Simulation summary

r2SCAN, with HSE06's ε∞ gives pyrochlore gadolinium stannate a highest optical phonon frequency for q → 0 including the nonanalytic term of 733 cm-1 and a refractive index for light polarised along the slowest principal axis of 1.98.
r2SCAN+rVV10 predicts that Zn3SeS2 (space group Cc) has an atomic volume of 20.3 Å³/atom.
HSE06 gives Mg2Ge2Sb3P (space group C2) a computed minimum direct band gap of 1.18 eV.
r²SCAN predicts that Rb4BaF5 (space group I4/m) has a bulk elastic modulus of 12 GPa.